First-principles data

Formula; Symmetry; System; Theory; Remark; Result
amorphous InGaZnO4; -; "O atom (bonded to 1 Ga and 3 Zn; 3.30 Å from the defect) at an O vacancy (charge 0; the missing O was bonded to 1 Ga and 2 Zn; nearest metals Ga at 1.5 Å, Zn at 1.5 Å, Zn at 2.2 Å, Ga at 3.2 Å and Ga at 3.6 Å)"; r²SCAN; "not checked against measurements; a learned potential made the glass; with the core hole its sign may differ"; "O 1s binding energy shift in the initial-state approximation, relative to the O mean in the pristine film 0.13 eV; O 1s binding energy shift in the initial-state approximation, relative to the same atom without the defect -0.21 eV"
hydroxylated α-cristobalite SiO2(101) (single silanols, 4.9 OH/nm²); -; "C atom (in C8H22HfN3; bonded to 3 H and C; one of 4 alike) of the adsorbed product of the step O-Hf(NEt2)3* + NH3 → O-Hf(NH2)(NEt2)2* + HNEt2 (earlier: Hf(NEt2)4 binds at O-H and loses NEt2 as HNEt2), adsorption density 0.61 nm⁻²"; r2SCAN ΔSCF on r2SCAN+rVV10 geometries; "its lab check passed, but had no case like this; the product may have lower forms"; BE(C 1s) relative to E_vac of the surface prior to adsorption (single-line experimental calibration) 289.93 eV
reaction Al(CF3)(g) + e⁻ → Al(g) + CF3⁺(g) + 2e⁻; -; -; ωB97M-V//ωB97X-D3(BJ); not checked against measurements; 0 K thermochemical threshold energy 12.12 eV
gas-phase reaction Ta(OEt)5 + H2S → Ta(OEt)4(SH) + EtOH; -; -; ωB97M-V//PBE0-D3(BJ); "not checked against measurements; the saddle lies below the separated products; the barrier from the reactants' complex may be much higher"; "single-step enthalpy barrier at 298 K from separated reactants 13.5 kJ/mol; single-step activation free energy from separated reactants at 298 K and 1 bar 63 kJ/mol; single-step activation free energy from separated reactants at 500 K and 1 bar 97 kJ/mol; single-step activation free energy from separated reactants at 700 K and 1 bar 130 kJ/mol"
CH2CH* → C2H2* + H* on the Ni/Si-terminated NiSi(010) surface (lattice parameters b < a < c); -; -; rev-vdW-DF2; this method missed its lab check; barrier height from the adsorbed reactant to the transition state 0.77 eV
tetragonal (P42/nmc) HfO2 with Al on 6.25% of the cation sites, Y on 6.25% of the cation sites and compensating vacancies on 3.12% of the O sites; -; stress-free, one quasi-random Hf28Al2Y2O62 cell; r2SCAN+rVV10; the tetragonal cell is distorted, and is tetragonal only on average; "ECN of O 3.3; mean bond length around O 2.113 angstrom"
HfO2/InAs(001) stack (In-terminated substrate); -; mean line of the regular Hf atoms inside the amorphous HfO2 in a stack; PBEsol ΔSCF on HSE06 geometries; one small model of the interface; Hf 4f binding energy measured from the InAs valence-band maximum minus that of gaseous HfF4 measured from the vacuum level -8.99 eV
gaseous CH3NCO; -; 10 Pa in 100 Pa of N2; unimolecular rate theory on r2SCAN-D4//PBE0-D3(BJ); "the same calculation in ωB97M-V missed its lab check on main-group rates; faster routes may be missing; the fastest channel needs a change of spin, so may be far slower"; "log10(k_max / s⁻¹) for total one-step unimolecular decomposition at 100 °C, with k_max an upper bound -29.3; log10(k_max / s⁻¹) for total one-step unimolecular decomposition at 200 °C, with k_max an upper bound -19.9; log10(k_max / s⁻¹) for total one-step unimolecular decomposition at 300 °C, with k_max an upper bound -13.8; log10(k_max / s⁻¹) for total one-step unimolecular decomposition at 400 °C, with k_max an upper bound -9.6; lower bound on decomposition temperature T_dec, defined by a total one-step unimolecular rate of 0.01 s⁻¹ 730 °C"
diamond cubic silicon; Fd-3m, #227; lattice vacancy, spin state with total moment 0 μB for defect charge +2 and 1 μB for defect charge +1; DD-r2SCAN; "may be wrong, to judge by measurements; such values missed their lab check"; "E(q = +2, R_eq of q = +1) − E(q = +2, R_eq of q = +2) 0.11 eV; Huang–Rhys S of the final charge state +2 after a vertical transition at the geometry of charge state +1 6.2; effective phonon energy at charge +2, +2/+1 configuration coordinate 17 meV; E(q = +1, R_eq of q = +2) − E(q = +1, R_eq of q = +1) 0.08 eV; Huang–Rhys S of the final charge state +1 after a vertical transition at the geometry of charge state +2 4.6; effective phonon energy at charge +1, +2/+1 configuration coordinate 17 meV"
product complex of the gas-phase reaction Al(CH3CH(CH3)O)(CH3)2 + Si(OOH)(OSiH3)3 → Al(OOSi(OSiH3)3)(CH3)2 + CH3CH(CH3)OH; -; "singlet; second reactant: a molecular model of a hydroperoxide; surface modeled: silica"; ωB97X-D3(BJ); -; "d(Al–O) for the bond broken by the reaction 1.96 angstrom; aluminum-oxygen bond order from Mayer analysis for the bond that the reaction breaks 0.54; d(H–O) for the bond broken by the reaction 2.46 angstrom; hydrogen-oxygen bond order from Mayer analysis for the bond that the reaction breaks 0.00; Al–O distance (bond formed in the reaction) 1.82 angstrom; bond order (Mayer) of the Al–O bond formed on going from reactants to products 0.76"
S-covered NiAl(110) at a coverage of 8.7 S atoms/nm², starting from the clean surface; -; reaction H2S(g) → S(surface) + H2(g), 0.92 nm² surface cell; rev-vdW-DF2//r2SCAN+rVV10; "r2SCAN+rVV10 missed its lab check; a rebuilt layer, which a real surface needn't reach"; mean ΔE_rxn from zero up to this coverage -1.34 eV
Sb at the Σ9 (221)[1-10] symmetric tilt grain boundary in fcc Cu; -; most stable site, one solute atom per 0.77 nm²; r²SCAN; -; "solute-to-nearest-Cu distance for the Sb solute 2.56 angstrom; net atomic charge of the Sb solute (Bader) 0.07 e; atomic volume of the Sb solute (Voronoi) 13.7 Å³"